Calculated properties

hydroxylated beta-Ga₂O₃ (010) surface with 5.8 terminal and 5.8 bridging OH groups per square nanometre, reaction O-GaMe2* + N2O → O-GaMe(OMe)* + N2 (oxidant's insertion; following O-H* + GaMe3 → O-GaMe2* + CH4; the grafted Ga is bonded to one O and one OH of the surface), 1.37 nm² surface cell by transition-state theory on ωB97M-V//r2SCAN+rVV10 (remark: not checked against measurements) => log10 of the reaction rate per free site in s⁻¹ from the gas at 1 Torr and 100 °C -23.7, log10 of the reaction rate per free site in s⁻¹ from the gas at 1 Torr and 200 °C -18.0, log10 of the reaction rate per free site in s⁻¹ from the gas at 1 Torr and 300 °C -14.3, log10 of the reaction rate per free site in s⁻¹ from the gas at 1 Torr and 400 °C -11.6, log10 of the rate coefficient in s⁻¹ for crossing the barrier out of the adsorbed state at 100 °C -18.6, log10 of the rate coefficient in s⁻¹ for crossing the barrier out of the adsorbed state at 200 °C -11.9
*CH₂CO → *CH₂C + *O over Ir(111) by optB88-vdW//rev-vdW-DF2 (remark: not checked against measurements) => energy of reaction with all species adsorbed separately -0.20 eV
MoO₂NBr(ads) on β-Mo₂N(001) (Mo/N-term.) by optB88-vdW//rev-vdW-DF2 (remark: the same calculation in rev-vdW-DF2 missed its lab check) => energy of formation from Mo(s), HBr(g), NH₃(g), H₂O(g) and H₂(g) -4.32 eV
Ni_5 cluster on hydroxylated α-Al₂O₃(0001) with 15.3 bridging OH groups per nm², lowest-energy structure found, unreacted with the surface by r2SCAN+rVV10 (remark: this method missed its lab check; a much lower form may have been missed) => average adatom–adatom binding energy per atom of the cluster, isolated-adatom reference (positive = attractive) 1.50 eV, E_f/atom, referenced to the bulk metal 2.14 eV, per-atom atomization energy of the supported cluster, to free atoms and the bare surface 2.71 eV, fragmentation energy into adsorbed clusters of 3 and 2 atoms 2.80 eV
(101) surface of α-cristobalite SiO₂ with a single-silanol density of 4.9 nm⁻², O atom (in C8H13HfO; bonded to C and Hf; accepting an H bond from O) of the adsorbed product of the step O-H* + Hf(MeCp)2Me(OMe) → O-Hf(MeCp)Me(OMe)* + MeCpH, adsorption density 0.61 nm⁻² by r2SCAN ΔSCF on r2SCAN+rVV10 geometries (remark: its lab check passed, but had no case like this; the product may have lower forms) => O 1s binding energy (referenced to the vacuum level of the adsorbate-free surface, calibrated to one measured line) 537.22 eV, O 1s BE shift from the substrate signal -0.75 eV, initial-state component of the O 1s binding energy shift with respect to the substrate line -0.15 eV, O 1s final-state shift vs. the substrate line -0.60 eV
oxygen vacancy with incorporated nitrogen near the interface between amorphous HfO₂ and the amorphous In₃GaZn₂O₈ beneath it, 0.5 Å deep in a-In₃GaZn₂O₈, measured from interface 2 by HISS (remark: one site in one model; the glass itself may hold the carrier; includes a wider rearrangement of the stack; the same calculation in HSE06 missed its lab check) => Et − Ev (+1/-1), a-In₃GaZn₂O₈ 2.79 eV
substitutional Mg on an In site with added H near the amorphous HfO₂/amorphous In₂O₃ interface, 3.0 Å deep in a-In₂O₃, measured from interface 1 by HISS (remark: one site in one model; includes a wider rearrangement of the stack; not checked against measurements) => binding energy Eb referenced to an isolated H atom, positive for a bound state, with the defect charge unchanged at +1 4.53 eV
Ba-substituted perovskite SrTiO₃ (3 Ba on Sr sites per 4 formula units), lowest arrangement found, (001) film at -3% biaxial strain, space group P4mm, pseudocubic axes a ≤ b by LDA (remark: not checked against measurements; for one orientation of the dopants) => unit-cell dimension a 3.807 angstrom, length of lattice vector b 3.807 angstrom, c lattice parameter 4.094 angstrom, volume per formula unit 59.34 Å^3, mean angle subtended at a shared anion by adjacent octahedral cations 172.3 deg